Calculated properties

Crystal, Space group, System, Method, Result
Pt2BeI, P4/nmm, -, r2SCAN+rVV10, density 11.68 g/cm³; energy above competing phases 157 meV/atom; cohesive energy 4.72 eV/atom; states at Fermi level 0.43 per eV per atom
MgPbGe2O6, "C2/c, No. 15", -, r2SCAN+rVV10, net moment 0.00 μB/atom
AlSc3O6, "Pna2_1, No. 33", -, DFT-HSE06, calculated band gap 5.92 eV
MgHo2O4, "C2/m, No. 12", -, DFT-r2SCAN, density 7.36 g/cm³
Al2GdCeO6, "Pmc2_1, No. 26", -, DFT-PBE, bulk modulus 180 GPa
Sn2GaKSe6, "P1, No. 1", -, DD-r2SCANH with spin-orbit coupling, calculated band gap 2.63 eV
WNbK2O6, "Fm-3m, No. 225", -, DFT-PBE, calculated band gap 0.00 eV
PdCoK2F6, "P2_1/m, No. 11", -, DFT-PBE, net moment 0.00 μB/atom
aurivilliusite (Hg2OI), -, -, DFT-r2SCAN, net moment 0.00 μB/atom
NiLa4Sb2As2, "P6_3/mmc, No. 194", -, DFT-r2SCAN, energy of formation -1.47 eV/atom
CuTeI, "P4_1, No. 76", -, r2SCAN+rVV10, net moment 0.00 μB/atom
EuRbAs2O7, "P1, No. 1", -, DFT-r2SCAN, volume 18.3 Å³/atom
ZrOS, R-3m, -, r2SCAN+D4, energy of formation -2.76 eV/atom
V5CrO10, "P-1, No. 2", -, r2SCAN+U, net moment 0.69 μB/atom
Co2MnSc, "Fm-3m, No. 225", "double counting: fixed, kelvin: 600", PBEsol+DMFT at 600 K with a fixed double counting, "magnetic ions' share of the states at the poorer edge of the gap by DMFT, taken as 0 if there is no gap or a wide band sets it 0.0 %"
MoOBr4, "I4, No. 79", -, r2SCAN+rVV10, volume 25.9 Å³/atom